DFT results

At the DFT (PBEsol) level, Al3GaP4S12Se4 in No. 1 shows a mean atomic volume of 22.9 Å³/atom.

At the r²SCAN+D3(BJ) level, NbF4 in No. 139 (under biaxial strain of +1% in the (001) plane) shows a mean atomic volume of 13.4 Å³/atom.

At the DFT (r2SCAN) level, Zr5Ti3Co2Ag6 in No. 107 (pressurized to 10 GPa) (remark: doubtful) shows a mean atomic volume of 16.7 Å³/atom.

According to DFT (r2SCAN), CdAl2O4 in No. 11 (under biaxial strain of +2% in the (001) plane) has a mean atomic volume of 10.5 Å³/atom.